DFT results

When chalcopyrite CuGaS2 (space group I-42d) is calculated with derived from AFQMC on cohesion (with the RPA's size correction), the cohesive energy gain due to electron correlation is 1.74 eV per atom.

We ran HSE06 on Ca4AsBr5 (space group Cmmm) and found that its computed lowest direct bandgap is 2.82 eV.

We ran r2SCAN+rVV10 on BaSe2S (space group P21, #4) and found that its shear modulus is 25 GPa and its E is 62 GPa.

When BaY2ZnO5 (space group Pnma, #62) is calculated with HSE06, the computed lowest direct bandgap is 4.71 eV.

When Sr3Cu2Fe2O5S2 (space group I4/mmm) is calculated with r²SCAN, the maximum local moment m_max is 3.58 μ_B, the magnetisation μ_0M is 0.00 T and the energy advantage of parallel spin alignment over the best alternative arrangement is -374 meV per magnetic atom.

When Co2P2O7 (space group C2/m, #12) is calculated with a test of r2SCAN+U+rVV10's magnetic order (no splitting calculated) (remark: not an altermagnet), the HSE06 mean altermagnetic band splitting is 0.000 eV.

When rock-salt CaO is calculated with r²SCAN, the computed E_g is 4.20 eV. Experiment gives it a band gap of 7.0 eV.

We ran r²SCAN on a (105) slab of Fe2Ir (space group I4/mmm, #139) and found that its surface formation energy is 2.66 J/m².

We ran r²SCAN on SiI2Cl (space group C2/m, #12) and found that its cell volume per atom is 41.5 Å^3/atom.

When TiV2O4 (space group Cmmm, #65) (start: HSE06) is calculated with spin-polarised G₀W₀@HSE06, the energy of the lowest unoccupied d state relative to the CBM (G0W0 on HSE06) is 0.00 eV.

When Fe4Al3 (space group C2/m, #12) is calculated with r²SCAN, the cell volume per atom is 12.5 Å^3/atom.

When Cs2KMnF6 (space group I4/mmm, #139) is calculated with r2SCAN+U, the enthalpy of formation is -3.02 eV per atom.

We ran r²SCAN on CuCd2InS4 (space group I-42m, #121) and found that its enthalpy of formation is -0.71 eV per atom.

When TlLa3O6 (space group Ibca, #73) (spin-unpolarized) is calculated with r²SCAN, the cell volume per atom is 17.7 Å^3/atom.

We ran r2SCAN+rVV10 on P4S10 (space group P-1, #2) and found that its enthalpy of formation is -0.21 eV per atom. In experiments on it, the formation enthalpy is -309 kJ/mol (298 K).

We ran r²SCAN on Cs2Rb5O2Br3 (space group I4/mmm) and found that its enthalpy of formation is -1.56 eV per atom.